Computed values

| compound | space group | case | method | remark | integrated spin magnetization in the atom's Voronoi volume [electrons] |
|---|---|---|---|---|---|
| hafnium dioxide | Pca21, no. 29 | (Sc_Hf + Ti_Hf) complex, charge 0, spin 1/2, about C1 symmetry, nucleus: Ti with 7 O at 1.98 to 2.28 Å, part of the defect, 2.03 Å from the atom with the most spin | r2SCAN on HSE06 geometries | a lower, rearranged state exists; the electron may be partly the host's own | -0.036 |
| 4H-silicon carbide | P63mc, no. 186 | point defect Ag_i, 4H polytype, charge 0, spin 1/2, about Cs symmetry, nucleus: Si with 3 C at 1.79 to 1.96 Å, 1 Ag at 2.15 Å and 3 Si at 2.44 to 2.55 Å, with the most spin | r2SCAN on HSE06 geometries | this charge is never the stable one | 0.329 |
| diamond cubic Si | Fd-3m | Au on Si's site next to interstitial Cr, charge -1, spin 2, about Cs symmetry, nucleus: Si with 4 Si at 2.32 to 2.42 Å and 1 Cr at 2.51 Å, 2.51 Å from the atom with the most spin | r2SCAN on HSE06 geometries | sensitive to the k-mesh | 0.087 |